DFT results

The reaction Ru(EtCp)2 → C14H17Ru* + H* (by C-H scission; Ru(EtCp)2 = bis(ethylcyclopentadienyl)ruthenium) at a full inhibitor layer of ethanol (bound by EtOH → C2H5O* + ½ H2; 5.7 per nm²), less one molecule per cell, on bare Ru(0001) (1.57 nm² cell) was studied in r2SCAN+rVV10 (remark: not checked against measurements; an unconfirmed saddle; the inhibitors move aside, over an unknown barrier), where its ΔE_TS (vs. separated reactants) equals 0.15 eV, its energy barrier with respect to the adsorbed state equals 0.86 eV and its transition-state destabilization by the inhibitor (positive if raised), inhibited minus uninhibited surface at their respective best sites equals 2.44 eV.